Simulation summary

| compound | system | functional | remark | ⁶⁷Zn quadrupolar coupling constant C_Q [MHz] |
|---|---|---|---|---|
| amorphous InGaZnO4 of low density (4.75 g/cm³) | Zn atom (bonded to 3 O at 1.85 to 1.89 Å), defect-free, quenched sample 1 | r2SCAN with semicore states | such values missed their lab check; a learned potential made the glass | 60.5 |